First-principles data

* Zr3Al (I4/mmm), (114) surface: DFT (r2SCAN) specific surface energy 1.84 J m-2
* Na23Sb7S31(100) surface (C2, No. 5): DFT (r2SCAN) specific surface energy 0.26 J m-2
* BaScN3 (barium scandium nitride) (Cmme, No. 67), (011) slab: r2SCAN+rVV10 (remark: perhaps lowered by a distortion) specific surface energy 0.80 J m-2
* AlSbO4(101) surface (P-42_1m, No. 113): DFT (r2SCAN) specific surface energy 1.49 J m-2
* ZnGa7Al7PbAs16 (C2), (001) surface: DFT (r2SCAN) (remark: may be polar) specific surface energy 0.76 J m-2
* MgZn2Se3 (magnesium zinc selenide) (Cmc2_1, No. 36), (110) slab: DFT (r2SCAN) specific surface energy 0.40 J m-2
* LiCd2AlSiP4 (C2), (101) surface: DFT (r2SCAN) specific surface energy 0.94 J m-2
* Nb6Tc7Al intermetallic (R-3, No. 148), (13-41) slab: DFT (r2SCAN) specific surface energy 3.09 J m-2
* RbReO4 (rubidium rhenium oxide) (Pnma, No. 62), (100) slab: r2SCAN+rVV10 specific surface energy 0.36 J m-2
* RhIrP (rhodium iridium phosphide) (Fm-3m, No. 225), (111) slab: DFT (r2SCAN) specific surface energy 1.80 J m-2
* KGd(CO3)2 (C2/c), (110) surface: DFT (r2SCAN) specific surface energy 0.53 J m-2
* CuSe (copper selenide) (P6_3mc, No. 186), (10-13) slab: DFT (r2SCAN) specific surface energy 0.40 J m-2
* K2HgO2 (potassium mercury oxide) (I4/mmm, No. 139), (001) slab: r2SCAN+D4 specific surface energy 0.32 J m-2
* TaMo5N9 (tantalum molybdenum nitride) (Cm, No. 8), (205) slab: DFT (r2SCAN) specific surface energy 2.20 J m-2
* Hf2Pt2Cu2InAl (P-4m2), (102) surface: DFT (r2SCAN) specific surface energy 1.80 J m-2
* BeGa2SiN4(101) surface (I-42m, No. 121): DFT (r2SCAN) specific surface energy 2.67 J m-2